Simulation summary

With r2SCAN, we obtain for tetragonal Zn$_4$Pt$_5$Pd$_4$ [I4/m] an atomic volume of 15 Å³ per atom.
Calculations on rhombohedral SnMg [R-3m] with r2SCAN yield a DOS(E$_F$) (with SOC) of 0.26 per eV per atom.
Calculations on tetragonal Al$_3$ZnY [I4mm] with r2SCAN yield a worst-axis ρ$_{0λ}$ of 20.7 ×10⁻¹⁶ Ω m².
With r²SCAN+rVV10, we obtain for monoclinic SnNS [P2$_1$/c] a 5s orbital population per Sn atom (occupied states) of 1.8, a normalized first moment of the occupied Sn 5s projected density of states about the VBM of -5.40 eV, a 5p orbital population per Sn atom (occupied states) of 1.4, a normalized first moment of the occupied Sn 5p projected density of states about the VBM of -2.82 eV, a 2p orbital population per N atom (occupied states) of 3.0 and a normalized first moment of the occupied N 2p projected density of states about the VBM of -7.23 eV.
Calculations on trigonal AgNiAs$_2$ [P-3m1] with r2SCAN yield a bare Drude plasma energy of 5.33 eV, a lowest principal unscreened plasma frequency of 4.05 eV, a lowest bulk plasmon energy of 17.12 eV, a negative of the ratio of the real to the imaginary part of the permittivity at 633 nm of 0.23, a solar energy absorption of an opaque layer of 39 % and a light transmittance τ$_v$ of a 10 nm layer of 20 %.
With r2SCAN, we obtain for hexagonal SnP$_3$O$_9$ [P-6c2] a spacing between the uppermost valence band and the next one of like spin of 0.00 eV.
With r²SCAN+U, we obtain for triclinic Pu$_3$Cs$_4$Si$_4$O$_{17}$ [P1] a d$_{NN}$(Si–O) of 1.62 Å, a d$_{NN}$(Pu–O) of 1.98 Å and a d$_{NN}$(Cs–O) of 2.97 Å.
With r²SCAN+rVV10, we obtain for triclinic AlCu$_2$Br$_8$ [P-1] a formation energy per atom of -0.6 eV per atom.
Calculations on K2Te [Fm-3m] with r²SCAN+rVV10 yield a mean atoms-in-molecules (AIM) charge on K of 0.77 e and a mean atoms-in-molecules (AIM) charge on Te of -1.55 e.
Calculations on tetragonal Cu$_2$Ca$_4$BaN$_4$ [P4/ncc] with HSE06 yield a calculated electronic band gap of 1.2 eV.
Calculations on tetragonal Sn$_4$Ir$_3$NiSr$_2$ [P-4m2] with r2SCAN yield a formation energy per atom of -0.5 eV per atom.
With r²SCAN+rVV10 shifted to the HSE06 gap, we obtain for orthorhombic Pd$_3$Rb$_2$Se$_4$ [Fmmm] a refractive index for 589 nm light polarised parallel to the a-axis of 3.11, a real part of the refractive index for E ∥ b at 589 nm of 3.21 and a c-axis refractive index at 589 nm of 3.93.
With HSE06, we obtain for monoclinic CoMgSi$_2$O$_6$ [C2/c] a calculated direct band gap of 4.53 eV.
With r2SCAN, we obtain for hexagonal ZnBaGe [P6$_3$/mmc] a 5p orbital population per Ba atom (occupied states) of 6.0, a centre of gravity of the occupied Ba 5p states with respect to the Fermi energy of -13.76 eV, a 3d orbital population per Zn atom (occupied states) of 10, a centre of gravity of the occupied Zn 3d states with respect to the Fermi energy of -7.36 eV, a 4s orbital population per Ge atom (occupied states) of 1.7 and a centre of gravity of the occupied Ge 4s states with respect to the Fermi energy of -8.07 eV.
Calculations on monoclinic RhNi$_6$Co$_2$ [C2/m] with r2SCAN yield a magnetization M of 1.0 μB per atom.
With r²SCAN+SOC, we obtain for LiSrVF6 [P312] an orbital moment of V for c-axis magnetisation of -0.025 Bohr magnetons and a V orbital magnetic moment (spin quantization axis along [1 −1 0]) of -0.040 Bohr magnetons.